Simulation summary

Ag3V4S8 in Cm, element: Ag, temperature: 600, vacancies: 0
functional: PET-OMat corrected by r²SCAN, by classical dynamics
log₁₀ of the 600 K Ag self-diffusivity D* (defect-free lattice, may be an upper limit): -4.50 log₁₀ of cm²/s
log σ_ion (or upper bound) for Ag in the ideal lattice from DFT-corrected MLIP MD at T = 600 K: 0.36 S/cm
activation energy of silver self-diffusion in the defect-free crystal from molecular dynamics with a DFT-corrected interatomic potential: 0.11 eV